DFT results

With Boltzmann equation in PET-MAD, on a structure that the potential relaxed and DFT didn't, with Cu's mass set to 107.9, we obtain for CuBe2AlO4 (P-3m1) (temperature: 300, mass of: Cu, mass: 107.9) a wave-like tunneling fraction of κL at 300 K from the Boltzmann transport equation with a machine learning potential and one element's atomic mass altered of 0.00 %, a 4ph share of the total scattering rate of heat-carrying phonons at 300 K (phonon BTE with an ML potential, mass substitution on one element) of 5.0 %, a phonon mean free path at 50% cumulative lattice thermal conductivity at 300 K (BTE, machine-learning potential, one element's mass changed) of 52.4 nm, an a-axis phonon thermal conductivity κph at T = 300 K (Boltzmann transport, machine-learned force field, one element's mass artificially changed) of 95.46 W/(m K), a κph,b (300 K, BTE with an ML potential, modified mass for one atomic species) of 95.46 W/(m K) and a c-axis lattice thermal conductivity κl at T = 300 K from Boltzmann transport with a machine-learning force field (MLFF) and a modified mass for one atomic species of 37.84 W/(m K).
Calculations on Mg11HgAs8 (C2) (temperature: 300, mass of: Hg, mass: 24.3) with Boltzmann equation in PET-MAD, on a structure that the potential relaxed and DFT didn't, with Hg's mass set to 24.3 yield a wave-like tunneling fraction of κL at 300 K from the Boltzmann transport equation with a machine learning potential and one element's atomic mass altered of 15.60 %, a 4ph share of the total scattering rate of heat-carrying phonons at 300 K (phonon BTE with an ML potential, mass substitution on one element) of 9.0 %, a phonon mean free path at 50% cumulative lattice thermal conductivity at 300 K (BTE, machine-learning potential, one element's mass changed) of 78.1 nm, an a-axis phonon thermal conductivity κph at T = 300 K (Boltzmann transport, machine-learned force field, one element's mass artificially changed) of 2.60 W/(m K), a κph,b (300 K, BTE with an ML potential, modified mass for one atomic species) of 2.34 W/(m K) and a c-axis lattice thermal conductivity κl at T = 300 K from Boltzmann transport with a machine-learning force field (MLFF) and a modified mass for one atomic species of 2.55 W/(m K).
With Boltzmann equation in PET-MAD, on a structure that the potential relaxed and DFT didn't, with Al's mass set to 58.9, we obtain for CaAl2O4 (P2_1/m, no. 11) (temperature: 300, mass of: Al, mass: 58.9) a wave-like tunneling fraction of κL at 300 K from the Boltzmann transport equation with a machine learning potential and one element's atomic mass altered of 4.11 %, a 4ph share of the total scattering rate of heat-carrying phonons at 300 K (phonon BTE with an ML potential, mass substitution on one element) of 2.8 %, a phonon mean free path at 50% cumulative lattice thermal conductivity at 300 K (BTE, machine-learning potential, one element's mass changed) of 50.2 nm, an a-axis phonon thermal conductivity κph at T = 300 K (Boltzmann transport, machine-learned force field, one element's mass artificially changed) of 14.56 W/(m K), a κph,b (300 K, BTE with an ML potential, modified mass for one atomic species) of 14.88 W/(m K) and a c-axis lattice thermal conductivity κl at T = 300 K from Boltzmann transport with a machine-learning force field (MLFF) and a modified mass for one atomic species of 10.54 W/(m K).
Calculations on RbNaScMoO4 (R3m, no. 160) (temperature: 300, mass of: Sc, mass: 96.0) with Boltzmann equation in PET-OMat, on a structure that the potential relaxed and DFT didn't, with Sc's mass set to 96 yield a wave-like tunneling fraction of κL at 300 K from the Boltzmann transport equation with a machine learning potential and one element's atomic mass altered of 3.86 %, a 4ph share of the total scattering rate of heat-carrying phonons at 300 K (phonon BTE with an ML potential, mass substitution on one element) of 10.6 %, a phonon mean free path at 50% cumulative lattice thermal conductivity at 300 K (BTE, machine-learning potential, one element's mass changed) of 14.0 nm, an a-axis phonon thermal conductivity κph at T = 300 K (Boltzmann transport, machine-learned force field, one element's mass artificially changed) of 8.70 W/(m K), a κph,b (300 K, BTE with an ML potential, modified mass for one atomic species) of 8.70 W/(m K) and a c-axis lattice thermal conductivity κl at T = 300 K from Boltzmann transport with a machine-learning force field (MLFF) and a modified mass for one atomic species of 2.62 W/(m K).